amorphous HfO2 bearing 6.7 fluorine atoms per square nanometer, N atom (bonded to 2 H and C, and to Hf of the surface) of intact adsorbed aniline, adsorbed at a surface density of 0.84 × 10¹⁴ per cm² by HSE06 ΔSCF on r²SCAN+rVV10 geometries (remark: its lab check passed, but had no case like this; one small patch, and a learned potential made the glass; the surface is metastable, as it has a lower form) => N 1s core-electron binding energy (CEBE) from the adsorbate-free substrate's vacuum level on a scale anchored to one measured line 406.64 eV